DFT results

| formula | symmetry | functional | result |
|---|---|---|---|
| KLi2F3 (potassium lithium fluoride) | Immm, orthorhombic | r²SCAN | E_form -3.08 eV atom⁻¹ |
| Ca2Mg3FeAs4 (calcium magnesium iron arsenide) | P3m1, trigonal | r²SCAN | ρ 3.75 g/cm³; cohesion energy 3.49 eV atom⁻¹ |
| LaCoFeO6 (lanthanum cobalt iron oxide) | P312, trigonal | r²SCAN | E_form -1.95 eV atom⁻¹ |
| Mn7Co6Al7 intermetallic | P4/mmm, tetragonal | r²SCAN | ρ 6.24 g/cm³; cohesion energy 4.14 eV atom⁻¹; DOS at the Fermi level 0.41 per eV per atom |